Computed values

* LaPtGeSi (P21/m), (110) surface, 9.0 Å film: HSE06 density of states within about 0.2 eV of the Fermi energy 0.363 states/eV per atom
* Zr2FePd (P4/mmm): v2-sregTM density of states within about 0.2 eV of the Fermi energy 0.820 states/eV per atom, average band velocity magnitude at EF 4.249 10⁵ m/s, degree of spin polarisation around EF 7.74 %, maximum site-projected spin moment 1.457 μ_B
* Ti2Ge (10-10) surface (P-62m), 6.0 Å thick film: HSE06 density of states within about 0.2 eV of the Fermi energy 0.930 states/eV per atom
* Zn7Al (100) surface (I4/mmm), 7.7 Å thick film: r²SCAN density of states within about 0.2 eV of the Fermi energy 0.372 states/eV per atom
* VNi2Zn (P4/mmm), (110) surface, 5.4 Å film: HISS density of states within about 0.2 eV of the Fermi energy 0.344 states/eV per atom
* Mg2HfGa5 (100) surface (I4/mmm), 10.0 Å thick film: HSE06 density of states within about 0.2 eV of the Fermi energy 0.368 states/eV per atom
* TiNbSi4 (001) surface (C2/m), 14.3 Å thick film: HSEsol density of states within about 0.2 eV of the Fermi energy 0.364 states/eV per atom
* TiCoAl (100) surface (Cmcm), 7.7 Å thick film: HSE06 density of states within about 0.2 eV of the Fermi energy 0.249 states/eV per atom
* Au2Cu3 (R-3m): r²SCAN density of states within about 0.2 eV of the Fermi energy 0.280 states/eV per atom
* Mg4NbPd5 (P4/mmm): HSE06 density of states within about 0.2 eV of the Fermi energy 0.314 states/eV per atom
* Ta5Pd (100) surface (Cmmm), 9.2 Å thick film: r2SCAN-L density of states within about 0.2 eV of the Fermi energy 1.111 states/eV per atom
* UBi2 (P4/nmm): rMS-RPBEl (remark: not the ground state) density of states within about 0.2 eV of the Fermi energy 2.271 states/eV per atom, degree of spin polarisation around EF 81.56 %, maximum site-projected spin moment 2.089 μ_B; vs observed: ordered moment 2.1 μB (for U, 80 K)
* Mg2IrZn2 (001) surface (C2/c), 9.9 Å thick film: HSE06 density of states within about 0.2 eV of the Fermi energy 0.267 states/eV per atom
* ZrTiSi (I4/mmm), (001) surface, 14.7 Å film: LDA density of states within about 0.2 eV of the Fermi energy 1.174 states/eV per atom
* AgCuS6 (C2/m), atomically thin sheet, 1 layer thick: HSE06+D3(BJ) density of states within about 0.2 eV of the Fermi energy 0.281 states/eV per atom
* Hf2AgZn2 (P4/mbm): GGA-PBEsol density of states within about 0.2 eV of the Fermi energy 0.624 states/eV per atom, Hill-averaged shear modulus GH 60.41 GPa, Young's modulus (Voigt–Reuss–Hill average) 156.6 GPa, c11 193.5 GPa, c12 88.20 GPa, c13 109.5 GPa
* Mg3Ga, thin film exposing the (111) face, ~12 Å thick, outermost Ga replaced by Sn: GGA-PBEsol density of states within about 0.2 eV of the Fermi energy 0.460 states/eV per atom
* VRu3 (0001) surface (P6_3/mmc), 8.4 Å thick film: r²SCAN density of states within about 0.2 eV of the Fermi energy 0.904 states/eV per atom
* ScZrAl (I4mm), (100) surface, 11.0 Å film: r²SCAN density of states within about 0.2 eV of the Fermi energy 0.954 states/eV per atom
* BaAuO2 (P63/mmc), (11-20) surface, 8.4 Å film: r²SCAN (remark: doubtful: a missing or small moment may come from starting with too little spin, or none) density of states within about 0.2 eV of the Fermi energy 1.649 states/eV per atom
* VSn (001) surface (I4/mmm), 7.4 Å thick film: BLYP (remark: doubtful) density of states within about 0.2 eV of the Fermi energy 0.844 states/eV per atom
* Ca3Ir2Zn3 (001) surface (Cmcm), 22.2 Å thick film: LDA density of states within about 0.2 eV of the Fermi energy 0.302 states/eV per atom
* TaNi4Al5 (110) surface (P4/mmm), 4.0 Å thick film: GGA-PBEsol (remark: doubtful) density of states within about 0.2 eV of the Fermi energy 0.595 states/eV per atom
* La4Te3S (R-3m), (11-20) surface, 4.4 Å film: r2SCAN+rVV10 (remark: doubtful) density of states within about 0.2 eV of the Fermi energy 0.984 states/eV per atom